Pb3Sn2Se2Te3 (R3m, no. 160), -1.6% uniaxial strain along [1-100] | HSE06 | calculated energy gap: 0.4 eV